Computed values

1. Pb$_{2}$TiO$_{4}$ in P4$_{2}$/mbc, (100)-oriented surface: r2SCAN surface energy per unit area 0.40 J/m2
2. CsScSeS in R3m, (10$\bar{1}$1)-oriented surface: r2SCAN+rVV10 surface energy per unit area 0.47 J/m2
3. Sr$_{2}$Ca(SO$_{4}$)F$_{4}$ in Pmma, (121)-oriented surface: r2SCAN surface energy per unit area 0.48 J/m2
4. Cs$_{2}$HgCd$_{2}$Te$_{4}$ in Ibam, (001)-oriented surface: r2SCAN+rVV10 surface energy per unit area 0.28 J/m2
5. ZrNb$_{6}$Al$_{5}$ in P6/mmm, (11$\bar{2}$1)-oriented surface: r2SCAN surface energy per unit area 2.06 J/m2
6. RbBaTaO$_{4}$ in P4/nmm, (001)-oriented surface: r2SCAN surface energy per unit area 0.17 J/m2
7. K$_{3}$Sc$_{7}$Zr$_{3}$S$_{15}$ in Cm, (152)-oriented surface: r2SCAN surface energy per unit area 0.51 J/m2
8. Zr$_{5}$In$_{7}$Ga$_{5}$Sn$_{3}$ in F222, (101)-oriented surface: r2SCAN surface energy per unit area 1.01 J/m2
9. FeGeSi$_{30}$ in P1, (21$\bar{1}$)-oriented surface, non-spin-polarized: r2SCAN (remark: may be polar) surface energy per unit area 1.52 J/m2
10. CaLu2O4 in Cmcm, (131) surface: r2SCAN surface energy per unit area 1.30 J/m2
11. YTa$_{3}$N$_{6}$ in P2$_{1}$/m, (10$\bar{1}$)-oriented surface: r2SCAN (remark: may be polar) surface energy per unit area 1.33 J/m2
12. Sc$_{2}$HfSiO$_{4}$(AsO$_{4}$)$_{2}$ in Imma, (100)-oriented surface: r2SCAN surface energy per unit area 0.85 J/m2
13. Ho$_{16}$Ga$_{31}$Sb in Cm, (101)-oriented surface: r2SCAN surface energy per unit area 1.01 J/m2
14. Cs2InGaF6 in R3, (3-1-21) surface: r2SCAN+rVV10 surface energy per unit area 0.38 J/m2
15. Ba$_{2}$CaWO$_{6}$ in Fm$\bar{3}$m, (111)-oriented surface: r2SCAN surface energy per unit area 1.18 J/m2
16. RbSnP in P6$_{3}$mc, (10$\bar{1}$1)-oriented surface: r2SCAN (remark: may be polar) surface energy per unit area 0.49 J/m2
17. LiSr$_{10}$Au$_{3}$O$_{15}$ in Cm, (001)-oriented surface: r2SCAN+rVV10 (remark: may be polar) surface energy per unit area 0.80 J/m2
18. Pb15Zr16O45(TeO3) in C2, (100) surface: r2SCAN surface energy per unit area 0.91 J/m2
19. KY$_{2}$CuS$_{4}$ in Cmcm, (131)-oriented surface: r2SCAN surface energy per unit area 0.62 J/m2
20. Zn23Be8PtTe32 in P-42m, (110) surface: r2SCAN surface energy per unit area 0.33 J/m2
21. Tl$_{4}$SeCl$_{2}$ in I$\bar{4}$2d, (301)-oriented surface: r2SCAN+rVV10 surface energy per unit area 0.31 J/m2
22. AgHF$_{2}$ in Pa$\bar{3}$, (110)-oriented surface: r2SCAN surface energy per unit area 0.25 J/m2
23. K2Ag3In in Pmma, (100) surface: r2SCAN surface energy per unit area 0.45 J/m2
24. GdBi$_{15}$O$_{16}$(SO$_{3}$)$_{8}$ in P1, (010)-oriented surface: r2SCAN surface energy per unit area 0.47 J/m2
25. Cu$_{4}$Mg$_{4}$NiO$_{9}$ in Cm, (401)-oriented surface: r2SCAN (remark: may be polar) surface energy per unit area 0.97 J/m2
26. Bi4O7 in P-1, (101) surface: r2SCAN (remark: may be polar) surface energy per unit area 0.59 J/m2
27. Hf$_{3}$TaVSi$_{3}$N in P$\bar{3}$1m, (0001)-oriented surface: r2SCAN surface energy per unit area 2.37 J/m2
28. Ta4ReN3 in Amm2, (102) surface: r2SCAN surface energy per unit area 2.74 J/m2
29. Ba$_{12}$Zn$_{12}$PdZrS$_{28}$ in I4/m, (211)-oriented surface: r2SCAN (remark: may be polar) surface energy per unit area 0.56 J/m2
30. LiMg$_{2}$Hf$_{2}$TaN$_{6}$ in Fddd, (102)-oriented surface: PBEsol surface energy per unit area 1.57 J/m2
31. Ni$_{3}$Rh$_{2}$ in Immm, (015)-oriented surface: r2SCAN surface energy per unit area 2.03 J/m2
32. Bi$_{2}$Mn$_{3}$InO$_{11}$ in Pn$\bar{3}$, (110)-oriented surface: r2SCAN surface energy per unit area 0.96 J/m2